Calculated properties

## the reaction Rh(EtCp)(cod)(g) + 15/2 N2H4(g) → Rh(s) + 15 HCN(g) + 18 H2(g), cod: 1,5-cyclooctadiene
RPBE//rev-vdW-DF2 results
remark: this method missed its lab check, putting depositions too far uphill
electronic reaction energy ΔEr: 15.56 eV
reaction free energy at 200 °C with each gas at 1 bar: -6.04 eV
reaction free energy at 300 °C with each gas at 1 bar: -9.51 eV
reaction free energy at 400 °C with each gas at 1 bar: -13.03 eV

## the reaction TiI4(g) + 8 SiH3Cl(g) → TiSi2(s) + 4 SiCl2(g) + 2 SiI2(g) + 12 H2(g)
optB88-vdW//rev-vdW-DF2 results
remark: this method missed its lab check, putting depositions too far uphill
electronic reaction energy ΔEr: 8.09 eV
reaction free energy at 200 °C with each gas at 1 bar: 2.20 eV
reaction free energy at 300 °C with each gas at 1 bar: 1.11 eV
reaction free energy at 400 °C with each gas at 1 bar: 0.01 eV

## reaction 3 MoO2I2(g) → Mo(s) + 2 MoOI3(g) + 2 O2(g)
rev-vdW-DF2 results
remark: this method missed its lab check, putting depositions too far uphill
electronic reaction energy ΔEr: 9.95 eV
reaction free energy at 200 °C with each gas at 1 bar: 9.08 eV
reaction free energy at 300 °C with each gas at 1 bar: 8.91 eV
reaction free energy at 400 °C with each gas at 1 bar: 8.74 eV

## the reaction NiCp2(g) + 3 SiH2I2(g) → NiSi2(s) + 2 CpH(g) + SiI2(g) + 4 HI(g)
r²SCAN+rVV10//rev-vdW-DF2 results
remark: this method missed its lab check, putting depositions too far uphill
electronic reaction energy ΔEr: 2.42 eV
reaction free energy at 200 °C with each gas at 1 bar: 0.49 eV
reaction free energy at 300 °C with each gas at 1 bar: 0.11 eV
reaction free energy at 400 °C with each gas at 1 bar: -0.27 eV